Calculated properties

DFT (r2SCAN) gives Hf2Pd4ZnAl in P-3m1 a spectral extent of optical hyperbolicity of 0.00 eV and a mean imaginary dielectric constant ε₂ due to interband transitions at wavelengths of 800 to 2500 nm of 28.